{"compound": "Ag6Ge6Sb5AsSe18", "space_group": "P1, triclinic", "method": "r²SCAN", "net moment [μB/atom]": 0.00}
{"compound": "Mg2ZnGa4", "space_group": "I4/mmm", "method": "r²SCAN", "net moment [μB/atom]": 0.00}
{"compound": "AlB3O6", "space_group": "P6_3/m, hexagonal", "method": "r²SCAN", "net moment [μB/atom]": 0.00}
{"compound": "Hf4S", "space_group": "P2/c", "method": "r²SCAN", "net moment [μB/atom]": 0.00}
{"compound": "NbAl2LiN4", "space_group": "P2/m, monoclinic", "method": "r²SCAN", "net moment [μB/atom]": 0.00}
{"compound": "Yb3BaO4", "space_group": "R-3m, rhombohedral", "method": "r²SCAN", "remark": "the magnetic order is undecided", "net moment [μB/atom]": 0.00}
{"compound": "Mn2HF3", "space_group": "P4/nmm, tetragonal", "method": "r2SCAN+U", "net moment [μB/atom]": 0.00}
{"compound": "Ga2AgSbS2", "space_group": "Cmc2_1, orthorhombic", "method": "r²SCAN", "net moment [μB/atom]": 0.00}
{"compound": "Ag3Cu3Ta2Te8", "space_group": "R3m", "method": "r²SCAN", "net moment [μB/atom]": 0.00}
{"compound": "Ti2AlNi4Li5O12", "space_group": "C2, monoclinic", "method": "r²SCAN", "net moment [μB/atom]": 0.17}
{"compound": "NiCl2O8", "space_group": "Pa-3, cubic", "method": "r2SCAN+U", "net moment [μB/atom]": 0.00}
{"compound": "TiCuSn", "space_group": "P63mc", "method": "r2SCAN+rVV10", "remark": "the magnetic order is undecided", "net moment [μB/atom]": 0.00}
{"compound": "Be2MgCl6", "space_group": "I-42d, tetragonal", "method": "HSE", "net moment [μB/atom]": 0.00}
{"compound": "Sr2ScGaO5", "space_group": "Ima2", "method": "r²SCAN", "net moment [μB/atom]": 0.00}
{"compound": "WTiZnLiO6", "space_group": "R3, rhombohedral", "method": "r2SCAN+rVV10", "remark": "the magnetic order is undecided", "net moment [μB/atom]": 0.10}
{"compound": "V5PS3", "space_group": "Cm, monoclinic", "method": "r²SCAN", "remark": "the magnetic order is undecided", "net moment [μB/atom]": 0.00}